crystal & symmetry & case & theory & result \\
\hline
rhombohedral Ca₆Cr₂HN₆ & R-3, no. 148 & - & DFT-r2SCAN & volume per atom 14.2 Å³ per atom \\
bcc hafnium & - & - & DFT-r2SCAN & formation energy 0.21 eV/atom \\
orthorhombic O₆SbTlW & Ima2, no. 46 & - & DFT-HSE06 & computed Eg^dir 4.40 eV \\
orthorhombic Ge₂LaNi₅ & Immm, no. 71 & (0 1 1) surface plane, no spin & DFT-r2SCAN & work function Φ 2.84 eV \\